According to LAK on r²SCAN geometries, an O atom (bonded to 1 Ga and 2 Zn; 3.88 Å from the defect) at interstitial H (charge -1; as a hydroxyl; nearest metals Zn at 2.2 Å, Zn at 2.5 Å, Ga at 2.7 Å, Ga at 2.8 Å and Ga at 3.0 Å) in amorphous Ga-Zn oxide (Ga:Zn = 1:1) (remark: such values missed their lab check; a learned potential made the glass; metals trap two of the electrons) has a quadrupole coupling C_Q of ¹⁷O of -3.02 MHz. According to CCSD(T)//ωB97X-D3(BJ), the gas-phase dissociative electron attachment e⁻ + SiF(OMe)3 → SiF(OMe)2 + OCH3⁻ (remark: not checked against measurements) has a thermochemical threshold energy at 0 K of 3.89 eV. According to binary-encounter-Bethe (BEB) theory on G0W0 levels//ωB97X-D3(BJ), gaseous Sb(vinyl)3 (name: trivinylantimony) (remark: not checked against measurements) has an electron energy at the peak of the ionization cross section of 66 eV. According to PBEsol on HSE06 geometries, an O vacancy with 2 N in place of 2 O beside it (charge +2; 0.8 Å into the amorphous InGaZnO4 from the interface; nearest its centre are N at 1.4 Å, In at 1.6 Å and O at 1.8 Å) in a stack of a-Al₂O₃-coated a-InGaZnO₄ (remark: atoms' shifts narrowly missed their lab check; one small model of the interface; includes a wider rearrangement of the stack) has an initial-state O 1s binding-energy shift caused by the defect (one atom 3.1 Å from the defect's centre) of 0.54 eV, an initial-state Al 2p binding-energy shift caused by the defect (one atom 3.1 Å from the defect's centre) of 0.05 eV, an initial-state O 1s binding-energy shift caused by the defect (one atom 3.3 Å from the defect's centre, the lower in value of 2 sorts there) of 0.26 eV, an initial-state O 1s binding-energy shift caused by the defect (one atom 3.3 Å from the defect's centre, the higher in value of 2 sorts there) of 0.67 eV, an initial-state O 1s binding-energy shift caused by the defect (one atom 3.4 Å from the defect's centre) of 0.31 eV and an initial-state O 1s binding-energy shift caused by the defect (one atom 3.6 Å from the defect's centre) of 0.36 eV. According to r²SCAN+rVV10, the Mn_5 cluster on a 1T-PtSe₂ monolayer (remark: a lower structure may have been missed; this method missed its lab check; reactions weren't searched for, so a lower one may exist) has an energy of a form that breaks surface bonds, relative to the lowest intact form of -6.92 eV. According to r²SCAN, a vacancy of In next to interstitial H in CuAu-I ordered InGaAs2 in P-4m2 (In and Ga in alternate (001) planes (the real alloy is mostly random), charge -1, Cs symmetry, local vibrational mode: the highest of 3, mainly a stretch of As-H) (remark: a nearby empty level may soften the modes too much) has a harmonic wavenumber of 2168 cm-1, a harmonic wavenumber (64-site cell, one k-point) of 2109 cm-1 and a harmonic wavenumber (D in place of the defect's H) of 1543 cm-1. At the PBEsol on HSE06 geometries level, Rh on Si's site in β-Si3N4 in P63/m (charge -1, spin 1, about C1 symmetry, nucleus: Rh with 4 N at 1.91 to 2.05 Å, part of the defect and with the most spin) (remark: transition-metal guests' couplings missed their lab check; the orbital term is left out, and may be large) shows an isotropic ¹⁰³Rh hyperfine coupling a of 20.0 MHz and an axial ¹⁰³Rh hyperfine coupling b (A∥ = a + 2b) of 15.7 MHz. According to HSE06 + one-dimensional multiphonon theory, B on C's site next to Mg on Si's site in 4H-SiC in P63mc (on the quasi-cubic site of C and the quasi-cubic site of Si, net spin 0 μB at charge -1 and 1 μB at charge -2, in a metastable form at charge -1) (remark: other routes probably dominate; such values missed their lab check badly, and real capture can be far faster) has a direct multiphonon capture cross-section at 300 K (electron capture at charge -1) of 5.7e-20 cm², a direct multiphonon capture cross-section at 150 K (electron capture at charge -1) of 1.1e-20 cm², a direct multiphonon capture cross-section at 450 K (electron capture at charge -1) of 1.9e-19 cm², a direct multiphonon capture coefficient at 300 K (electron capture at charge -1) of 1.1e-12 cm³/s and an activation energy of the capture cross-section near 300 K (electron capture at charge -1) of 0.07 eV.